compound, case, functional, remark, result
a bilayer of SnSSe (S-Sn-Se from the bottom) on ZrSe2 sliding from AbC AbC to AbC BcA stacking, "sites lettered from the bottom, anions in capitals, strained to a common lattice", rev-vdW-DF2, not checked against measurements, lattice constant 3.763 Å
pair of identically oriented GaS monolayers undergoing interlayer slip from AbbA BccB to AbbA CaaC stacking, "+2% equibiaxial strain, bottom-up stacking notation, uppercase anions", LDA, not checked against measurements, lattice constant (fixed at the lone layer's with this strain) 3.603 Å; change in the electrostatic potential step (vacuum above minus below) 34.1 mV; switchable 2D polarization (half the magnitude of the change in the vertical dipole per area) 0.151 pC/m; sliding barrier 15.43 meV per unit cell; sliding barrier per area 1.373 meV/Å²; peak interlayer shear stress 340 MPa
antiparallel bilayer MgI2 sliding from AbC AcB to AbC BaC stacking, "stacking sequence read from the bottom up, capital letters denote anions", LDA, not checked against measurements, lattice constant (fixed at the lone layer's) 4.072 Å; change in the electrostatic potential step (vacuum above minus below) -16.0 mV; switchable 2D polarization (half the magnitude of the change in the vertical dipole per area) 0.071 pC/m; sliding barrier 14.48 meV per unit cell; sliding barrier per area 1.008 meV/Å²; peak interlayer shear stress 221 MPa
antiparallel two-layer stack whose upper MgBr2 layer glides over the lower ZrSe2 layer from AbC AcB to AbC BaC stacking order, "stacking listed bottom to top, anions in uppercase, layers strained to a common in-plane lattice constant", r2SCAN+rVV10, not checked against measurements, lattice constant 3.802 Å; biaxial strain of the ZrSe2 layer 0.28 %; biaxial strain of the MgBr2 layer -0.48 %; change in the electrostatic potential step (vacuum above minus below) -40.3 mV; switchable 2D polarization (half the magnitude of the change in the vertical dipole per area) 0.178 pC/m; interlayer binding energy (in AbC AcB stacking) 13.52 meV/Å²
"SnSSe/HfSe2 van der Waals bilayer sliding from AbC AbC to AbC BcA stacking, upper SnSSe layer with S facing HfSe2, Se facing vacuum and Sn in between", "stacking listed bottom to top, anions in uppercase, layers strained to a common in-plane lattice constant", rev-vdW-DF2, not checked against measurements, lattice constant 3.746 Å; change in the electrostatic potential step (vacuum above minus below) 0.7 mV; switchable 2D polarization (half the magnitude of the change in the vertical dipole per area) 0.003 pC/m
5-layer stack of H-MoTe2 in AbA BcB AbA CaC AbA stacking, "stacking sequence read from the bottom up, capital letters denote anions", LDA, not checked against measurements, lattice constant (fixed at the lone layer's) 3.465 Å; electrostatic potential step (vacuum above minus below) -1.1 mV; out-of-plane 2D polarization (positive upward) -0.010 pC/m
bilayer of WSiGeN4 (N-Si-N-W-N-Ge-N from the bottom) on WSiGeN4 (N-Ge-N-W-N-Si-N from the bottom) sliding from AbBcBbA BaAcAaB to AbBcBbA CbBaBbC stacking, "stacking sequence read from the bottom up, capital letters denote anions", rev-vdW-DF2, not checked against measurements, lattice constant (fixed at the lone layer's) 2.959 Å; peak interlayer shear stress (out of AbBcBbA BaAcAaB stacking) 1320 MPa
bilayer of MoSiGeN4 (N-Si-N-Mo-N-Ge-N from the bottom) sliding from AbBcBbA BaAcAaB to AbBcBbA CbBaBbC stacking, "stacking sequence read from the bottom up, capital letters denote anions", LDA, not checked against measurements, lattice constant (fixed at the lone layer's) 2.927 Å; change in the electrostatic potential step (vacuum above minus below) 111.8 mV; switchable 2D polarization (half the magnitude of the change in the vertical dipole per area) 0.495 pC/m; sliding barrier (out of AbBcBbA BaAcAaB stacking) 44.04 meV per unit cell; sliding barrier per area (out of AbBcBbA BaAcAaB stacking) 5.934 meV/Å²; sliding barrier (out of AbBcBbA CbBaBbC stacking) 0.32 meV per unit cell